Computed values

transition state in the aqueous cleavage of the Mo-N bond of MoO2(OH)-NHMoO2OH (a cluster model of the oxidised surface of a nitride of Mo) by OH⁻, 3 further explicit waters, etchant at 1 mol/L, hydrolysis; at this point: Mo-N breaks by ωB97M-V/SMD//B3LYP-D4 => WBI of the Mo–N bond to the leaving group 0.05, IAO charge on the central Mo atom 1.88 e, leaving-nitrogen IAO charge -0.95 e